DFT results

Formula  Symmetry  System  Functional  Remark  Result
HfNb2Sb  Cmcm  (001) surface, 5.3 Å thick layer  r2SCAN+SOC  -  DOS within ~0.2 eV of E_F 0.932 states/eV per atom
D019 Ti3Sn  -  (10-11) surface, 6.9 Å thick layer  DFT (r2SCAN)  -  DOS within ~0.2 eV of E_F 1.319 states/eV per atom
ordered Ta0.8Nb0.2  I4/m  (001) surface, 8.2 Å thick layer  DFT (r2SCAN)  doubtful  DOS within ~0.2 eV of E_F 0.691 states/eV per atom
Rh2Sn3  P63/mmc  (11-20) surface, 6.3 Å thick layer  r2SCAN+D3(BJ)-ATM  -  DOS within ~0.2 eV of E_F 0.610 states/eV per atom
YRhNiB2C  I-4m2  (100) surface, 7.2 Å film  TM  -  DOS within ~0.2 eV of E_F 0.337 states/eV per atom
Sc3SnO  P4/mbm  -  hybrid DFT (HSE06)  -  DOS within ~0.2 eV of E_F 0.419 states/eV per atom
BaMg2AgZn  I4mm  (100) surface, 9.1 Å thick layer  optB86b-vdW  -  DOS within ~0.2 eV of E_F 0.616 states/eV per atom
CsBiN  C2/m  -  DFT (r2SCAN)  -  DOS within ~0.2 eV of E_F 0.556 states/eV per atom
CaRh2Ge2  I4/mmm  (100) surface, 4.1 Å thick layer  DFT (LDA)  -  DOS within ~0.2 eV of E_F 0.667 states/eV per atom
Hf2PdCu  P4/mmm  (110) surface, 4.6 Å film  DFT-PBEsol  -  DOS within ~0.2 eV of E_F 1.435 states/eV per atom
VMo2  I4/mmm  (001) surface, 4.6 Å thick layer  rev-vdW-DF2  -  DOS within ~0.2 eV of E_F 1.980 states/eV per atom; DOS spin polarization near E_F 11.18 %; largest atomic spin magnetic moment 0.359 Bohr magnetons
CaBe2Ge2-type SrPd2Sb2  -  (100) surface, 6.9 Å thick layer  HSEsol  -  DOS within ~0.2 eV of E_F 0.508 states/eV per atom
Nb3V3Pt2  R32  (10-10) surface, 6.1 Å thick layer  DFT (r2SCAN)  -  DOS within ~0.2 eV of E_F 1.172 states/eV per atom
Ag2InSe2S  Cc  (010) surface, 6.2 Å thick layer  hybrid DFT (HSE06)  -  DOS within ~0.2 eV of E_F 0.548 states/eV per atom
Ni2CuAl2  R3m  -  DFT (r2SCAN)  -  DOS within ~0.2 eV of E_F 0.448 states/eV per atom
V3C  -  (100)-oriented slab, t ≈ 8 Å, outermost V atoms replaced with Nb  hybrid DFT (HSE06)  -  DOS within ~0.2 eV of E_F 0.442 states/eV per atom
Ta5Pt  Cmmm  (010) surface, 6.7 Å thick layer  hybrid DFT (HSE06)  -  DOS within ~0.2 eV of E_F 0.976 states/eV per atom
CoCu2Al4  Cm  (010) surface, 4.1 Å thick layer  HISS  -  DOS within ~0.2 eV of E_F 0.254 states/eV per atom; largest atomic spin magnetic moment 1.744 Bohr magnetons
ZrAg2  I4/mmm  (100) surface, 3.5 Å film  DFT (r2SCAN)  -  DOS within ~0.2 eV of E_F 0.621 states/eV per atom
ScPd6Ga2  C2/m  (010) surface, 9.0 Å thick layer  rev-vdW-DF2  -  DOS within ~0.2 eV of E_F 0.491 states/eV per atom
CrRh5  Cmmm  (010) surface, 5.6 Å thick layer  DFT-PBEsol  -  DOS within ~0.2 eV of E_F 1.254 states/eV per atom; DOS spin polarization near E_F 23.77 %; largest atomic spin magnetic moment 1.024 Bohr magnetons
Ca2VIr3  P63/mmc  (10-10) surface, 14.2 Å film  r2SCAN+SOC  -  DOS within ~0.2 eV of E_F 0.733 states/eV per atom
Pt2AuAg8  C2/m  (100) surface, 21.0 Å film  DFT (r2SCAN)  -  DOS within ~0.2 eV of E_F 0.320 states/eV per atom
Nb5V  C2/m  (010) surface, 20.4 Å thick layer  optB88-vdW  -  DOS within ~0.2 eV of E_F 1.423 states/eV per atom